Calculated properties

crystal, symmetry, lab value, method, result
AlMn3Ta2, "P4/mmm, #123", -, GGA-PBEsol, volume 13.5 Å³/atom
Ga3La4, "R-3, #148", -, r²SCAN, elastic constant C33 36.17 GPa; elastic constant C44 12.25 GPa; Poisson's ratio (Hill average) 0.371; longitudinal speed of sound in a polycrystal 2.946 km/s; transverse speed of sound in a polycrystal 1.336 km/s; elastic Debye temperature 147.7 K
PbO (lead(II) oxide), "P63mc, #186", PbO (phase not stated): band gap = 2.8 eV, r2SCAN+rVV10, computed band gap 1.81 eV
Ni3Fe2Ge, "P-3m1, #164", -, CHGNet 0.3.0 (machine-learned potential), volume 11.7 Å³/atom
Hf5Se4, "I4/m, #87", -, PET-OMat-S (machine-learned potential), lowest optical phonon at the zone centre (negative if imaginary) 78.02 cm⁻¹
Ni3Cr, "Pmmn, #59", -, PET-OMat-S (machine-learned potential), bulk modulus 181 GPa
Nb2V2C3, "C2/m, #12", -, PET-MAD-S 1.6 (machine-learned potential), bulk modulus 230 GPa
WTi5ZrN7, R3m, -, GGA-PBEsol, formation energy -1.64 eV/atom